Computed values

crystal	case	functional	remark	formation energy with EF at the electrode Fermi level, relative to F2 molecules [eV]
interstitial F in a stack of orthorhombic Hf0.5Zr0.5O2 between TiN(111) electrodes with 5.6 more O per nm²	2.4 Å from the electrode's outer plane at interface 1, 6.3×10¹³ per cm²	HSE06 hybrid DFT	one site in one model; run without spin; not checked against measurements	-3.60